Simulation summary

With r2SCAN+rVV10, we obtain for a gain peak (mostly the rock of CH3 bonded to C) in the infrared difference spectrum (after less before, reacting groups only, field normal to the surface, 20 cm-1 line width) of the step O-H* + Hf(NEtMe)4 → O-Hf(NEtMe)3* + HNEtMe on α-cristobalite SiO2(101) with 4.9 single silanols per nm² (1.6 nm² cell) (remark: such values missed their lab check in r2SCAN+rVV10; the product may have lower forms) a vibrational frequency in the harmonic approximation of 1071 cm^-1.